Computed values

We ran r²SCAN on Zn₂Ag₄Ca (#139) and found that its real dielectric function ε1(633 nm) is -17 and its imaginary part of the dielectric function at 633 nm is 11. When Ga₄Zn (#69) is calculated with r²SCAN, the real dielectric function ε1(633 nm) is -50 and the imaginary part of the dielectric function at 633 nm is 15. We ran r²SCAN on Nb₂C (#58) and found that its real dielectric function ε1(633 nm) is 5.0 and its imaginary part of the dielectric function at 633 nm is 21. When Zn2Al7 (P-31m) is calculated with r²SCAN, the real dielectric function ε1(633 nm) is -45 and the imaginary part of the dielectric function at 633 nm is 33. We ran r²SCAN on ZnAgLa (#12) and found that its real dielectric function ε1(633 nm) is -11 and its imaginary part of the dielectric function at 633 nm is 14. When Ga₂IrRhLi₄ (#115) is calculated with r²SCAN, the real dielectric function ε1(633 nm) is -10 and the imaginary part of the dielectric function at 633 nm is 16. When ThCr2Si2-type SrPd2Sb2 (I4/mmm) is calculated with r²SCAN, the real dielectric function ε1(633 nm) is -0.68 and the imaginary part of the dielectric function at 633 nm is 12. When AlZr3N2 (P63/mmc) is calculated with r²SCAN, the real dielectric function ε1(633 nm) is -7.0 and the imaginary part of the dielectric function at 633 nm is 33. When Pd₁₀YBa (#47) is calculated with r²SCAN, the real dielectric function ε1(633 nm) is -6.2 and the imaginary part of the dielectric function at 633 nm is 20. When Ca2Zn3InAl4 (P-4m2) is calculated with r²SCAN, the real dielectric function ε1(633 nm) is 4.7 and the imaginary part of the dielectric function at 633 nm is 26. We ran r²SCAN on Al₃Ga₂La (#12) and found that its real dielectric function ε1(633 nm) is -9.7 and its imaginary part of the dielectric function at 633 nm is 29. We ran r²SCAN on ZnNiTi (#189) and found that its real dielectric function ε1(633 nm) is 0.69 and its imaginary part of the dielectric function at 633 nm is 29. When SnInHf₄ (#65) is calculated with r²SCAN, the real dielectric function ε1(633 nm) is -0.07 and the imaginary part of the dielectric function at 633 nm is 28. We ran r²SCAN on SnAl₂Ag₈ (#12) and found that its real dielectric function ε1(633 nm) is -14 and its imaginary part of the dielectric function at 633 nm is 14. When CuRh₅Fe₂ (#139) is calculated with r²SCAN, the real dielectric function ε1(633 nm) is -16 and the imaginary part of the dielectric function at 633 nm is 36. When Th2Al7 (Pbam) is calculated with r²SCAN, the real dielectric function ε1(633 nm) is -15 and the imaginary part of the dielectric function at 633 nm is 38.